First-principles data

crystal; space group; system; functional; remark; result
baddeleyite (O2Zr); -; complex formed by the oxygen vacancy and a niobium substitutional on zirconium, charge -2, spin 1/2, on the O site with 4 Zr at a mean 2.21 Å, about C1 symmetry, nucleus: O with 2 Zr at 2.02 to 2.04 Å and 1 Nb at 2.07 Å, 2.07 Å from the atom with the most spin; DD-PBE0 on HSE06 geometries; -; "¹⁷O isotropic hyperfine coupling constant -1.87 MHz; ¹⁷O dipolar hyperfine coupling T (A∥ = a_iso + 2T) -5.10 MHz; ∫(ρ↑ − ρ↓) dV over the atom's Voronoi cell 0.042 electrons"
alpha-Al2O3; R-3c; Sc on Al's site, charge +1, spin 1/2, about C1 symmetry, nucleus: O with 3 Al at 1.85 to 1.95 Å and 1 Sc at 2.04 Å, 2.49 Å from the atom with the most spin; HSE06; -; "¹⁷O isotropic hyperfine coupling constant -7.48 MHz; ¹⁷O dipolar hyperfine coupling T (A∥ = a_iso + 2T) -9.26 MHz; electric quadrupole interaction constant eQV_zz/h of O-17 1.91 MHz; η_EFG 0.81; ∫(ρ↑ − ρ↓) dV over the atom's Voronoi cell 0.051 electrons; site-projected net spin of s character (PAW sphere) 0.001 electrons"
monoclinic HfO2; P21/c; complex formed by a zirconium substitutional on hafnium and a tungsten substitutional on hafnium, charge 0, spin 1, about C1 symmetry, nucleus: O with 1 W at 2.13 Å and 3 Hf at 2.14 to 2.25 Å, 2.13 Å from the atom with the most spin; PBEsol on HSE06 geometries; -; "¹⁷O isotropic hyperfine coupling constant 0.01 MHz; ¹⁷O dipolar hyperfine coupling T (A∥ = a_iso + 2T) -2.73 MHz; electric quadrupole interaction constant eQV_zz/h of O-17 -2.00 MHz; ∫(ρ↑ − ρ↓) dV over the atom's Voronoi cell 0.064 electrons"
HfZrO4; Pc; C on O's site next to Ti on Hf's site, polar orthorhombic phase, Hf and Zr in alternate (001) planes, charge +1, spin 1/2, on the O site with 2 Hf and 1 Zr at a mean 2.11 Å, about C1 symmetry, nucleus: O with 1 Ti at 1.96 Å, 2 Zr at 2.14 to 2.28 Å and 1 Hf at 2.26 Å, 2.65 Å from the atom with the most spin; PBEsol on HSE06 geometries; this charge is never the stable one; "¹⁷O isotropic hyperfine coupling constant -9.54 MHz; ¹⁷O dipolar hyperfine coupling T (A∥ = a_iso + 2T) -4.04 MHz; electric quadrupole interaction constant eQV_zz/h of O-17 -0.82 MHz; ∫(ρ↑ − ρ↓) dV over the atom's Voronoi cell 0.027 electrons"